With PBEsol, we obtain for TeSe (space group P4/mmm) (-2.25% [110] uniaxial strain) (remark: without LO-TO splitting) an ω_max(Γ) of 162 cm⁻¹. With PBE, we obtain for Ga2AlP3 (space group P3m1) a mean atomic volume of 21 Å^3/atom. With r2SCAN, we obtain for MoWO6 (space group P4/mmm) ((001)-plane biaxial strain: +0.5%) a ΔE vs. the undeformed cell of 1.429 meV atom⁻¹ and a mean biaxial stress (tension positive) of 3.284 GPa. Calculations on Au3Cu5Sb8 (space group P-3m1) with PBEsol yield a theoretical density of 9.558 g/cm3, a mean NN distance of 2.661 Å, a unit-cell edge length a of 4.254 Å, a lattice parameter c of 20.87 Å and an average Sb-site bond length (6 nearest neighbors) of 2.783 Å. Calculations on CrMnB8 (space group C2/m) (+1.2% [100] uniaxial strain) with PBE yield an average DOS within approximately ±0.2 eV of the Fermi level of 0.164 states/eV per atom, a DOS spin polarization near EF of 26.82 %, a maximum local spin moment of 0.619 Bohr magnetons, a ΔE vs. the undeformed cell of 1.693 meV atom⁻¹ and a uniaxial stress (tension positive) of 6.194 GPa. Calculations on InGaN2 (space group P3m1) (+1.2% uniaxial strain along [0001]) with PBEsol yield a mean atomic volume of 13 Å^3/atom. Calculations on CdHg2Te3 (space group C2) (uniaxially strained by +1.5% along [100], zero transverse strain) with PBEsol yield a mean NN distance of 2.750 Å, a shortest Cd–X distance (X in the first shell) of 2.810 Å and a maximum distance from Cd to its first-shell neighbors of 2.923 Å. With PBEsol, we obtain for HfTi3C2N2 (space group Pmm2) a maximum distance from C to its first-shell neighbors of 2.206 Å. In the lab, SiC (F-43m) shows a band gap of 2.39 eV (cubic, 300 K). With HSE06, we obtain for 3C-silicon carbide a calculated VBM–CBM gap of 2.5 eV. Calculations on L12 PdCu3 (space group Pm-3m) with r2SCAN+rVV10 (remark: without LO-TO splitting) yield an ω_max(Γ) of 251 cm⁻¹. With PBEsol, we obtain for ScInN2 (space group R-3m) a unit-cell edge length a of 3.246 Å, a lattice parameter c of 15.54 Å, a theoretical density of 6.597 g/cm3, a mean NN distance of 2.260 Å, a shortest In–X distance (X in the first shell) of 2.317 Å and a maximum distance from In to its first-shell neighbors of 2.317 Å. With SevenNet-l3i5 (machine-learned potential), we obtain for PtCd2Zn (space group P4/mmm) (-2% [001] uniaxial strain) a mean atomic volume of 18 Å^3/atom.